Calculated properties

[revPBE+SOC] Ag₃YC (Pm3̄m), in the unit cell of ScAg₃C: density of states within about 0.2 eV of the Fermi level = 0.691 states/eV per atom
[PW91] Ni₅CoFe₂ (P4/mmm): density of states within about 0.2 eV of the Fermi level = 0.545 states/eV per atom, spin polarisation near the Fermi level = -48.26 %, largest spin moment on one atom = 2.966 μB